Simulation summary

1. I4/mmm Hf3Te2(001) on P-3m1 La2O2S(0001): r2SCAN+rVV10 with HSE06 band edges (remark: this method failed a lab check: a barrier's change between two metals on one substrate) electron Schottky barrier 2.65 eV, hole Schottky barrier 1.43 eV
2. Pm-3m MgPd(100)/P4/nmm Ba2OTe(001) contact: r2SCAN+rVV10 with HSE06 band edges (remark: this method failed a lab check: a barrier's change between two metals on one substrate) electron Schottky barrier 0.164 eV, hole Schottky barrier 2.25 eV
3. WSe2 on PtTeSe: r2SCAN+rVV10 interfacial binding energy (E_b) 16.2 meV/Å^2, interfacial distance 3.49 Å, interface dipole barrier -0.147 eV
4. P6_3/mmc WS2(0001) on a F-43m InAs(111)A substrate: r2SCAN+rVV10 with HSE06 band edges valence band lineup (WS2 measured from InAs) -0.982 eV, conduction band lineup (WS2 measured from InAs) 0.231 eV
5. I4/mmm In(101)/P6_3/mcm Zr5Si3(10-10), fit 2: r2SCAN+rVV10 work of separation 2.72 J/m^2, shortest nearest-neighbor distance across the interface 2.66 Å, contact potential difference 0.403 eV
6. Fm-3m Ag(111)/Fd-3m MgRh2O4(111) contact, fit 3: r2SCAN+rVV10 with HSE06 band edges (remark: this method failed a lab check: a barrier's change between two metals on one substrate) electron Schottky barrier 1.80 eV, hole Schottky barrier 1.32 eV
7. Mg/GaAs(110) interface: r2SCAN with HSE06 band edges (remark: this method failed a lab check: a barrier's change between two contacts on one III–V crystal; this method failed a lab check: a barrier's change between two nitrides or other such compounds on Si or Ge) electron Schottky barrier 0.532 eV, hole Schottky barrier 0.694 eV; vs experiment: Mg on GaAs: Schottky barrier for electrons 0.66 eV (single crystal, (100) face, n-type, clean surface, C/V), Schottky barrier for holes 0.55 eV (single crystal, (100) face, p-type, I-V)
8. Fm-3m Al(100)/Fd-3m CoAl2O4(100) contact, fit 2: r2SCAN+rVV10 with HSE06 band edges (remark: this method failed a lab check: a barrier's change between two metals on one substrate) electron Schottky barrier 2.35 eV, hole Schottky barrier 2.74 eV
9. Mn5Ni8Sn3 [R-3m]: r²SCAN volume 13.4 Å^3/atom
10. P-6m2 LiPd(0001)/P6/mmm BaAg5(0001): r2SCAN+rVV10 work of separation 2.39 J/m^2, shortest nearest-neighbor distance across the interface 2.62 Å, contact potential difference 2.23 eV
11. Fm-3m Al(111)/Cmcm InI(010): r2SCAN+rVV10 shortest nearest-neighbor distance across the interface 2.97 Å, potential step due to the interface dipole 0.215 eV
12. R-3c LaAlO3(10-14)/F-43m BP(110): r2SCAN+rVV10 work of separation 1.97 J/m^2, shortest nearest-neighbor distance across the interface 1.48 Å, potential step due to the interface dipole -1.94 eV